compound	symmetry	case	functional	remark	result	experiment
monoclinic diiodine pentoxide (I₂O₅)	P2₁/c	-	DFT (r2SCAN)	-	effective mass of electrons 0.83 m_0	-
HfVS4	P21/c	-	DFT-PBEsol	-	formation enthalpy -1.11 eV atom⁻¹	-
InAlN2	P3m1	-	GW (G0W0 from PBE)	-	theoretical minimum direct energy gap 1.498 eV	Al0.5In0.5N (alloy, wurtzite, P63mc): optical gap 2.56 eV (film, sputtered on sapphire, degenerate n-type 10^20-10^21 cm-3, Burstein-Moss shifted)
orthorhombic ordered Hf₀.₆Zr₀.₄N	Immm	-3% strain applied along the [010] axis	DFT-PBEsol	-	a 3.211 Å; b lattice parameter 4.381 Å; unit-cell edge length c 16.07 Å; theoretical density 11.58 g/cm3; average nearest-neighbor distance 2.191 Å; distance from hafnium to the closest atom in its first coordination shell 2.191 Å	-
ZrTi3O8	C222	+1.2% shear strain between [100] and [010]	DFT-PBEsol	doubtful: the cells may differ in a second way, such as a distortion that only some of them made, so their differences needn't come from the stated change	effective mass of electrons 0.67 m_0	-
In2Cu	Fm-3m	-	PET-OMat-S (machine-learned potential)	-	formation enthalpy -0.02 eV atom⁻¹	-
orthorhombic Cd₃SSeTe	Imm2	+1% isotropic strain within the (001) plane	Stillinger-Weber (force field)	-	volume 29.0 Å^3/atom	-
hexagonal BiInS₂	P-6m2	-	SCAN	-	DOS within ~0.2 eV of E_F 0.188 states/eV per atom; avg. Fermi velocity v_F 4.137 10⁵ m/s	-